Simulation summary

HSE06 run on HfTiGe2O8 (Pmmm) finished: a-axis length = 2.969 Å, lattice parameter b = 6.442 Å, c lattice constant = 6.525 Å
HSE06 run on wurtzite ZnS (No. 186), Cr-on-Zn substitution, dopant: Cr, 12.5% finished: theoretical highest occupied to lowest unoccupied eigenvalue gap = 1.613 eV, net spin magnetization integrated over the cell = 4 μ_B, maximum atom-resolved spin moment = 3.469 μ_B
LDA run on HfIrRh2 (No. 123), neutral Rh-on-Hf antisite, 32-site supercell finished: density of states within about 0.4 eV of the Fermi energy = 0.814 states/eV per atom
vdW-DF2 run on TiRu2FeC (C2/m) finished: density of states within about 0.4 eV of the Fermi energy = 0.483 states/eV per atom
rVV10 run on V2Se (P4/nmm), Br substituting for Se, 1 in 8 finished: substitution energy = 0.59 eV
r²SCAN run on Sr3CaS4 (P4/mmm) finished: average volume per atom = 26.5 Å³ per atom
GGA-PBEsol run on Ba2Ag2NiO2Se2 (I4/mmm), S substituting for Se, 1 in 8 finished: density of states within about 0.4 eV of the Fermi energy = 0.533 states/eV per atom, spin polarization P close to the Fermi level = -45.58 %, net spin magnetization integrated over the cell = 4.274 μ_B, maximum atom-resolved spin moment = 0.909 μ_B
GGA-PBEsol run on Na2TlSbI6 (No. 146), neutral vacant Na site (site 1 of 2), 30-atom simulation cell, with respect to the elemental phases finished: energy of formation = 3.06 eV
HSE06 run on K2FeO6I (No. 225), neutral interstitial He, 40-atom simulation cell, with respect to the elemental phases (remark: not the ground state; doubtful: it includes the strain energy of another functional's geometry) finished: energy of formation = 1.83 eV
r²SCAN run on PtCu4(001) (No. 87), t_film = 3.7 Å finished: work function Φ = 4.94 eV
HSE03 run on Au3In2Sn (P21/m) finished: theoretical electronic band gap = 0.00 eV
GGA-PBEsol run on HfTiCoIn (P4mm), (110) surface, 4.2 Å film finished: density of states within about 0.2 eV of the Fermi energy = 0.833 states/eV per atom, maximum atom-resolved spin moment = 0.000 μ_B
PET-OMat-S (machine-learned potential) run on SrFeRhAs2 (No. 119) finished: elastic stiffness constant C44 = 23.76 GPa, ν_H = 0.307, polycrystalline longitudinal sound velocity = 4.005 km s⁻¹, polycrystalline transverse sound velocity = 2.113 km s⁻¹, elastic-constant Debye temperature T_D = 261.2 K
GGA-PBEsol run on BaSnBi2, (001) film, about 9 Å thick (on the ordered crystal's own axes), with P for the outermost Bi (remark: doubtful: the cells may differ in a second way, such as a distortion that only some of them made, so their differences needn't come from the stated change) finished: density of states within about 0.2 eV of the Fermi energy = 0.613 states/eV per atom
HSE06 run on CaAg2SiSe4(100) (No. 23), t_film = 7.0 Å (remark: doubtful: the cells may differ in a second way, such as a distortion that only some of them made, so their differences needn't come from the stated change) finished: specific surface energy = 0.21 J/m2
PBEsol+SOC run on NdAlH6 (No. 166) (remark: doubtful: the gap is so narrow that the bands may be crossed or inverted) finished: theoretical electronic band gap = 0.12 eV
PET-OMat-S (machine-learned potential) run on LaInO3 (P21/m), (010) surface, 4.1 Å film finished: specific surface energy = 0.71 J/m2
TPSS run on TiAl2 (No. 59), neutral vacant Ti site, 24-site supercell finished: density of states within about 0.4 eV of the Fermi energy = 0.720 states/eV per atom
HSE06 run on boron carbide (B13C2), O-on-B substitution (next to 5 B and 1 C), substitution level 1/52 finished: substitution energy = -0.49 eV
r²SCAN run on Ta3NbNi4 (No. 107) finished: K_0 = 222 GPa
GGA-PBEsol run on Mn6Ge2P (No. 189) (remark: doubtful: it relaxed to a cell whose proportions differ from the given one's by over 8%) finished: density of states within about 0.4 eV of the Fermi energy = 0.843 states/eV per atom, spin polarization P close to the Fermi level = 43.91 %, maximum atom-resolved spin moment = 2.631 μ_B
HSE06 run on BaCoO2(10-10) (No. 152), t_film = 11.5 Å finished: conduction band minimum below the vacuum level = 1.62 eV
r²SCAN run on Ag2Cr2TiSe6(10-10) (No. 162), t_film = 16.3 Å finished: specific surface energy = 0.62 J/m2
HISS run on hexagonal La2O3 finished: electron band mass = 0.97 m_e
PBEsol+DMFT run on MnGaGe (No. 129), Sn-on-Ga substitution, substitution level 1/8 finished: long-time d-shell moment in the paramagnet (maximum over sites) = 2.599 μ_B, max. instantaneous d moment = 3.023 μ_B
evGW0@PBEsol run on KNa2GaH6 (No. 225) finished: theoretical electronic band gap = 3.38 eV
GGA-PBEsol run on MgGa2SeSTe2 (P1) finished: K_0 = 32 GPa
r2SCAN+rVV10 run on FrMnBr3 (P63/mmc), neutral Br vacancy, 30-atom cell (remark: not the ground state) finished: net spin magnetization integrated over the cell = 29 μ_B, maximum atom-resolved spin moment = 4.499 μ_B
r2SCAN+D3(BJ) run on Ga5Al3Te3Se5 (P3m1), Bi substituting for Se (site 5 of 5), 1 in 15 finished: substitution energy = 2.08 eV
GGA-PBEsol run on YCu2As2(11-20) (No. 164), t_film = 4.0 Å finished: work function Φ = 4.39 eV
PBEsol+D3 run on Zn4Sb3PI4 (No. 8) finished: theoretical electronic band gap = 0.40 eV
PBEsol+DMFT run on Ti2BN (No. 63), neutral B-on-N antisite, 32-site supercell finished: long-time d-shell moment in the paramagnet (maximum over sites) = 0.110 μ_B, max. instantaneous d moment = 1.567 μ_B